| Crystal | Space group | Case | Theory | E_vac − E_CBM [eV] |
|---|---|---|---|---|
| SrLaCuO4 (100) | I4mm, No. 107 | film thickness 3.8 Å | r2SCAN meta-GGA | 4.26 |
| AlScGaN3 (110) | I4mm, No. 107 | film thickness 4.3 Å | PW91 | 2.95 |
| ordered In0.5Al0.5BSb2 (010) | Cm, No. 8 | film thickness 4.0 Å | r2SCAN meta-GGA | 4.09 |
| Si5CGe4 (11-20) | R3m, No. 160 | film thickness 3.8 Å | GGA-PBEsol | 4.50 |